calcium fluoride (Fm-3m), +1% strain applied along the [001] axis by MACE-MPA-0 (machine-learned potential) → lowest q = 0 optical phonon frequency ν_opt (minus sign if imaginary) 206.0 cm^-1